When inverse spinel In<sub>2</sub>CdO<sub>4</sub> (Imma) is calculated with DFT (r2SCAN), the magnetization M is 0.00 μB per atom.
We ran r²SCAN+rVV10 on CaHgSn (R3m) and found that its heat of formation is -0.60 eV/atom.
When Cr<sub>3</sub>AlMg<sub>2</sub>O<sub>8</sub> (R-3m) is calculated with hybrid DFT (HSE06), the volume is 10.1 Å3/atom.
We ran r²SCAN+D4 on GeI4Br (P-1) and found that its magnetization M is 0.00 μB per atom.
We ran DFT (r2SCAN) on Cd<sub>2</sub>SiTe<sub>4</sub> (I-4) and found that its heat of formation is -0.36 eV/atom.
When Ir<sub>3</sub>LaB<sub>2</sub> (P6/mmm) is calculated with DFT (r2SCAN), the Young's modulus E is 304 GPa.
When Si<sub>16</sub>Sb<sub>8</sub>As<sub>30</sub>Te<sub>9</sub> (P-3) is calculated with r²SCAN+rVV10, the crystallographic density D<sub>x</sub> is 4.75 g/cc, the formation energy with respect to competing phases is 41 meV per atom and the cohesive energy of the solid is 3.46 eV/atom.
When BaTlAsO<sub>4</sub> (P2<sub>1</sub>2<sub>1</sub>2<sub>1</sub>) is calculated with HSEsol, the calculated minimum direct band gap is 4.99 eV and the crystallographic density D<sub>x</sub> is 6.72 g/cc.
We ran r²SCAN+rVV10 on K2MgNiF6 (P4/mmm) and found that its maximum on-site magnetic moment is 1.68 μB, its magnetic polarization J is 0.00 T and its energy gain of the FM state over the most stable alternative spin configuration is -100 meV per magnetic atom.
When PbIr (P6<sub>3</sub>/mmc) is calculated with DFT-PBE, the crystallographic density D<sub>x</sub> is 15.31 g/cc, the formation energy with respect to competing phases is 290 meV per atom, the cohesive energy of the solid is 4.85 eV/atom and the N(E<sub>F</sub>) is 0.53 per eV per atom.
When Zr2ZnGa7 (Pmmm) is calculated with DFT-PBE, the heat of formation is -0.36 eV/atom.
When cubic double perovskite IrNiSr<sub>2</sub>O<sub>6</sub> is calculated with DFT (r2SCAN), the crystallographic density D<sub>x</sub> is 7.18 g/cc, the formation energy with respect to competing phases is 6 meV per atom and the cohesive energy of the solid is 5.17 eV/atom.